First-principles data

GdYH₃ (Fd3̄m) by PET-OMat, harmonic (on a structure that the potential relaxed and DFT didn't) => lowest optical phonon at Γ (negative if imaginary) by a learned potential 91 cm⁻¹, highest phonon at Γ without the LO shift by a learned potential 1110 cm⁻¹, lowest phonon among the waves that double the cell (negative if imaginary) by a learned potential 64 cm⁻¹, most imaginary phonon (negative, or 0 if there is none) by a learned potential 0 cm⁻¹, top of the phonon spectrum by a learned potential 1118 cm⁻¹, mean phonon frequency by a learned potential 659 cm⁻¹
WNi₂Os₃ (P2₁/m) by PBE => formation energy 0.0 eV/atom
Ca2AsI (R-3m), no spin by r2SCAN => bulk modulus 34 GPa
NaCrPO₄ (Fdd2) by r²SCAN+U => largest atomic moment 3.11 μB, magnetisation 0.00 T, lead of parallel spins over the best other order -1 meV per magnetic atom
LiMnGa4 (P42/mmc) by r2SCAN => largest atomic moment 2.67 μB, magnetisation 0.00 T, size of the spin polarisation at Fermi level 0.0 %, lead of parallel spins over the best other order -118 meV per magnetic atom
Li₆Mn₅O₁₂ (C2/m) by r²SCAN+U => net magnetic moment 0.0 μB/atom
K2AgF6 (C2/m) by r²SCANh => volume 15 Å³/atom
USi (Imma) by PBEsol => energy to lift an f electron into the empty bands, in the Hubbard-I limit 0.4 eV
Tl₄PbSe₃ (P4/ncc) by r²SCAN+rVV10 => net magnetic moment 0.0 μB/atom
MgCd₂ (P6̄2m), non-spin-polarized by r2SCAN => volume 21 Å³/atom
CeOsB₂ (Pnma) by r2SCAN => shear modulus 128 GPa, Young's modulus 321 GPa
LuZr₂B₂ (P6₃/mmc) by r2SCAN => formation energy -0.6 eV/atom